DFT results

SiC (silicon carbide) (space group F-43m), Cu_Si at the Si core of the 90° Shockley partial dislocation, Burgers vector 1/6⟨112⟩, line along ⟨110⟩, glide plane (111), core structure: glide set, with the double-period reconstruction, one defect per 12.3 Å of line by r2SCAN (remark: this method missed its lab check in Si) => binding energy to the dislocation (positive if they attract, charge 0) 2.74 eV, binding energy to the dislocation (positive if they attract, charge +1) 3.33 eV, binding energy to the dislocation (positive if they attract, charge -1) 2.46 eV
the gas-phase oxidative addition Rh(hfac)(CO) + SiH2Cl2 → Rh(SiH2Cl)(hfac)Cl(CO), hfac: hexafluoroacetylacetonate by ωB97X-D3(BJ) => Hirshfeld charge on the Rh in the first reactant 0.31 e, Si-Cl distance (reacting bond in the second reactant) 2.04 Å, Si-Cl Mayer bond order (reacting bond in the second reactant) 1.18, Hirshfeld charge on the Si in the second reactant 0.35 e
fluorine-passivated α-Al2O3(0001) with 10.2 fluorine atoms per nm², reaction Al* + 3 F* + 2 CH3SH(g) → Al vacancy + AlF(SCH3)2(g) + 2 HF(g) at a top Al atom (originally bonded to 3 F and 3 O), reconstructed surface, 1.37 nm² cell by r2SCAN+rVV10 (remark: this method missed its lab check on which materials etch; the surface has many rebuilt forms, and lower ones may exist) => overall reaction energy per atom removed 6.29 eV
surface reaction Ti(CH3)_ads → Ti(CH2)_ads + H_ads on C54-type TiSi2(131) terminated by both Si and Ti atoms (axis convention a < b < c) by RPBE//rev-vdW-DF2 => activation barrier from the adsorbed reactant 1.11 eV
Al2SbAs (space group P-4m2), substitutional germanium impurity at the antimony site, chemically ordered alloy by r2SCAN+rVV10 with HSE06 band edges (remark: this method missed its lab check) => highest stable charge 0.00 e, lowest stable charge -1 e
β-gallium oxide (space group C2/m), complex of a gallium vacancy and a substitutional zirconium impurity at the gallium site, 4-fold O-coordinated Ga site (mean distance 1.84 Å) and 4-fold O-coordinated Ga site (mean distance 1.84 Å), total magnetic moment 1 μB for q = -1 and 0 μB for q = -2, metastable configuration for q = -1 by HSE06 + one-dimensional multiphonon theory (remark: it has rearranged away from the named sites; one charge is never the lowest (negative U); the carrier changes its orbital on the way; such values missed their lab check badly, and real capture can be far faster) => direct multiphonon capture cross-section at 300 K (electron capture at charge -1) 6.9e-21 cm², direct multiphonon capture cross-section at 150 K (electron capture at charge -1) 2.6e-22 cm², direct multiphonon capture cross-section at 450 K (electron capture at charge -1) 6.9e-20 cm², direct multiphonon capture coefficient at 300 K (electron capture at charge -1) 1.5e-13 cm³/s, activation energy of the capture cross-section near 300 K (electron capture at charge -1) 0.14 eV
Si2N2O (space group Cmc21), B on Si's site next to C on N's site, charge -1, spin 1/2, about C1 symmetry, nucleus: B with 1 O at 1.49 Å, 2 N at 1.60 Å and 1 C at 1.63 Å, part of the defect, 1.63 Å from the atom with the most spin by HSE06 => quadrupole coupling eQVzz/h of ¹¹B -1.00 MHz, field-gradient asymmetry η 0.31, net spin on the atom (in its Voronoi cell) -0.002 electrons, net s spin on the atom (in its PAW sphere) -0.005 electrons, net p spin on the atom (in its PAW sphere) -0.013 electrons
WBr5* + B* → WBr4* + BBr* on W(110) by harmonic transition-state theory on RPBE//rev-vdW-DF2 (remark: close to its periodic image, so may depend on the cell's size; the path's real top is probably higher; only an estimate, as no saddle converged; further bonds break past the saddle) => log10 of the forward rate constant in s⁻¹ (200 °C, per site at unit coverages) 7.7, log10 of the forward rate constant in s⁻¹ (300 °C, per site at unit coverages) 8.6, log10 of the forward rate constant in s⁻¹ (400 °C, per site at unit coverages) 9.3, log10 of the backward rate constant in s⁻¹ (300 °C, per site at unit coverages) 3.6